Calculated properties

N1 P3 Sc4 [Pm-3m] / r2SCAN / maximum phonon frequency at Γ (simulation cell) 381.9 cm⁻¹